Computed values

formula, space group, case, functional, result
LaInGaSn, "Pmmm, no. 47", -, HISS+SOC, density of states N(E) averaged over approximately EF ± 0.2 eV 0.357 states/eV per atom
La2NiZn, "Amm2, no. 38", -, r²SCAN, density of states N(E) averaged over approximately EF ± 0.2 eV 0.893 states/eV per atom; ⟨vF⟩ 2.477 10⁵ m/s
V2PtSi2, "Immm, no. 71", -, LDA, density of states N(E) averaged over approximately EF ± 0.2 eV 0.732 states/eV per atom
RuCoAl, "Cmcm, no. 63", "+1.6% biaxial strain in the (001) plane, other dimensions held", r²SCAN, density of states N(E) averaged over approximately EF ± 0.2 eV 0.628 states/eV per atom; spin polarisation near the Fermi level -46.64 %; highest spin moment of any atom 2.144 Bohr magnetons; ΔE vs. the undeformed cell 8.557 meV/atom; ⟨σ∥⟩ (tension positive) 6.426 GPa
LaAu4Sn, P6/mmm, -, r2SCAN+SOC, density of states N(E) averaged over approximately EF ± 0.2 eV 0.470 states/eV per atom
Ti4AuC2Sb, P-6m2, -, GGA-PBEsol, density of states N(E) averaged over approximately EF ± 0.2 eV 0.606 states/eV per atom; shear modulus (VRH average) 64.45 GPa; polycrystalline Young's modulus (Hill) 170.8 GPa; elastic constant C11 253.1 GPa; elastic constant C12 129.0 GPa; elastic constant C13 102.8 GPa
TiIr2Ga, "I4/mmm, no. 139", -, MS1, density of states N(E) averaged over approximately EF ± 0.2 eV 0.238 states/eV per atom; ⟨vF⟩ 7.668 10⁵ m/s
SrIrSn, "P4/nmm, no. 129", -, LDA, density of states N(E) averaged over approximately EF ± 0.2 eV 0.577 states/eV per atom